According to r2SCAN, the (10-10) surface of Sc4AlN3 in P63/mmc has a surface energy σ of 1.44 J m-2.
According to r2SCAN, the TmNi3Zn9 (021) surface in C2/m (spin-restricted) has a surface energy σ of 1.36 J m-2.
At the r2SCAN+U level, the Ti2V4O9 (01-11) surface in P-3c1 shows a surface energy σ of 1.67 J m-2.
At the r2SCAN+rVV10 level, the (100) surface of orthorhombic LaTiO3 in Pnma shows a surface energy σ of 1.45 J m-2.
At the r2SCAN level, the PrPdZn (20-21) surface in P-62m shows a surface energy σ of 1.08 J m-2.
According to r2SCAN, the Ir2Sn3 (20-21) surface in P63/mmc has a surface energy σ of 1.18 J m-2.
At the r2SCAN level, the SrMg6In2 (001) surface in P4/mmm shows a surface energy σ of 0.74 J m-2.
At the r2SCAN+rVV10 level, the Nb2Ir (201) surface in P42/mnm shows a surface energy σ of 3.22 J m-2.